Calculated properties

r2SCAN+rVV10 predicts that antipolar orthorhombic (Pbca) Hf0.5Zr0.5O2 with Se on 3.12% of the anion sites (zero external stress, random alloy modelled by one Hf₁₆Zr₁₆O₆₂Se₂ SQS) has an effective coordination number of Se of 3.9 and an average bond length of Se of 2.594 Å.